tetragonal ZrCuGe₂ (space group P4/nmm) | DFT (r2SCAN) | permittivity at 633 nm (ε1): 4.5 | permittivity at 633 nm (ε2): 23